According to TASK, a free-standing 2D crystal of nickel chloride NiCl₂ (P6₃mc) (3L) has a net magnetic moment μ of 0.67 μB per atom.
According to vdW-DF-cx, Se₅TeTi₃ (P31m) has a near-Fermi-level density of states (DOS, window half-width ≈ 0.4 eV) of 0.407 states/eV per atom.
At the RS-DDH level, the silver cadmium gallium selenide AgCd₂GaSe₄ (I-42m) shows a calculated max. energy gap near EF of 1.481 eV and a calculated energy separation between the highest filled and lowest empty states of 1.481 eV. Experiment gives AgCd2GaSe4 (phase not stated) a band gap of 1.74 eV (77 K, approximate value).
According to MS0, Sn_In in intermetallic BaCa₂Mg₂In₂ (R-3m) (sublattice concentration 1/8) has a near-Fermi-level density of states (DOS, window half-width ≈ 0.4 eV) of 0.505 states/eV per atom.
According to MACE-MPA-0 (machine-learned potential), Ti substituting for V in A15 V3Pd (Pm-3n) (1 in 24) has a substitution energy E_sub of -0.32 eV.
According to LDA, intermetallic ScHfAl₄ (F-43m) has a near-Fermi-level density of states (DOS, window half-width ≈ 0.4 eV) of 0.423 states/eV per atom.
According to r²SCAN+D3(BJ)-ATM, F substituting for O in Zr6NO (P-31c) (1 in 4) has a near-Fermi-level density of states (DOS, window half-width ≈ 0.4 eV) of 0.619 states/eV per atom.
At the mBEEF level, V_N⁰ (next to 3 Mg, 2 Nb and 1 Zr) in magnesium zirconium niobium nitride Mg₄ZrNb₃N₈ (R-3m) (32 atoms per supercell) shows a near-Fermi-level density of states (DOS, window half-width ≈ 0.4 eV) of 0.281 states/eV per atom.